| compound | space group | method | Eg (300 K, r2SCAN phonons) [eV] |
|---|---|---|---|
| Ba₃(AsO₄)₂ | #166 | HSE06's gap, shifted by Allen-Heine-Cardona theory (r²SCAN) and a learned potential's expansion (of a structure that only it relaxed) | 5.21 |
| antifluorite Be₂C | - | HSE06's gap, shifted by Allen-Heine-Cardona theory (r²SCAN) and a learned potential's expansion (of a structure that only it relaxed) | 1.67 |